First-principles data

* RuCu3 (P-6m2): r2SCAN meta-GGA out-of-plane (c-axis) ρλ product 12.50 10⁻¹⁶ Ω m²
* YSc3Pt4Sb4 (P-43m): PET-OMAD-S (machine-learned potential) cell volume per atom 21.5 Å³ per atom